1. Mg2Rh2Zn (P4/mbm): r2SCAN meta-GGA zinc electric field gradient (V_zz) 11.4 ×10²¹ V/m², quadrupole asymmetry parameter for zinc 0.00, absolute value of the nuclear quadrupole coupling constant of zinc 33.7 MHz, position of the highest-frequency peak in the zinc NQR spectrum 10.1 MHz
2. CaGd2O4 (Pnma): r2SCAN meta-GGA calcium electric field gradient (V_zz) 2.13 ×10²¹ V/m², quadrupole asymmetry parameter for calcium 0.06, absolute value of the nuclear quadrupole coupling constant of calcium 2.10 MHz, position of the highest-frequency peak in the calcium NQR spectrum 0.451 MHz
3. CaFeSiO4·H2O (Cc): r2SCAN+U silicon electric field gradient (V_zz) 1.57 ×10²¹ V/m², quadrupole asymmetry parameter for silicon 0.81
4. SnAuTe (P213): r2SCAN+rVV10 tin electric field gradient (V_zz) 9.12 ×10²¹ V/m², quadrupole asymmetry parameter for tin 0.00, tellurium electric field gradient (V_zz) -10.3 ×10²¹ V/m², quadrupole asymmetry parameter for tellurium 0.00
5. Ni2Y5Ge (I4/mcm): r2SCAN meta-GGA nickel electric field gradient (V_zz) -4.05 ×10²¹ V/m², quadrupole asymmetry parameter for nickel 0.58, absolute value of the nuclear quadrupole coupling constant of nickel 15.9 MHz, position of the highest-frequency peak in the nickel NQR spectrum 8.36 MHz, germanium electric field gradient (V_zz) -1.53 ×10²¹ V/m², quadrupole asymmetry parameter for germanium 0.00
6. ScCuCaTe2Se (Cmcm): r2SCAN meta-GGA tellurium electric field gradient (V_zz) 9.32 ×10²¹ V/m², quadrupole asymmetry parameter for tellurium 0.03, selenium electric field gradient (V_zz) 5.86 ×10²¹ V/m², quadrupole asymmetry parameter for selenium 0.63
7. Sn4GaBa2 (P21/m): r2SCAN meta-GGA gallium electric field gradient (V_zz) -7.11 ×10²¹ V/m², quadrupole asymmetry parameter for gallium 0.81, absolute value of the nuclear quadrupole coupling constant of gallium 29.4 MHz, position of the highest-frequency peak in the gallium NQR spectrum 16.2 MHz
8. Gd4Si3S12 (R3c): r2SCAN meta-GGA silicon electric field gradient (V_zz) 1.99 ×10²¹ V/m², quadrupole asymmetry parameter for silicon 0.80
9. CaMn3Ga4O12 (Im-3): r2SCAN+U calcium electric field gradient (V_zz) 0.00 ×10²¹ V/m², manganese electric field gradient (V_zz) 11.0 ×10²¹ V/m², quadrupole asymmetry parameter for manganese 0.30, absolute value of the nuclear quadrupole coupling constant of manganese 87.8 MHz, position of the highest-frequency peak in the manganese NQR spectrum 25.9 MHz, gallium electric field gradient (V_zz) 0.29 ×10²¹ V/m²
10. Zn5Ni4 (I4/mmm): r2SCAN meta-GGA nickel electric field gradient (V_zz) 1.06 ×10²¹ V/m², quadrupole asymmetry parameter for nickel 0.75, absolute value of the nuclear quadrupole coupling constant of nickel 4.17 MHz, position of the highest-frequency peak in the nickel NQR spectrum 2.27 MHz
11. C5H5Br2N3 (Pbcn): r2SCAN+rVV10 bromine electric field gradient (V_zz) 74.6 ×10²¹ V/m², quadrupole asymmetry parameter for bromine 0.06, absolute value of the nuclear quadrupole coupling constant of bromine 557 MHz, position of the highest-frequency peak in the bromine NQR spectrum 279 MHz
12. Zn6NiSr2 (P-3m1): r2SCAN meta-GGA strontium electric field gradient (V_zz) 0.89 ×10²¹ V/m², quadrupole asymmetry parameter for strontium 0.00, absolute value of the nuclear quadrupole coupling constant of strontium 6.57 MHz, position of the highest-frequency peak in the strontium NQR spectrum 1.10 MHz, nickel electric field gradient (V_zz) 0.84 ×10²¹ V/m², quadrupole asymmetry parameter for nickel 0.00